Simulation summary

r2SCAN+rVV10 gives ordered InSb0.5P0.5 (#115) a theoretical band gap of 0.1 eV.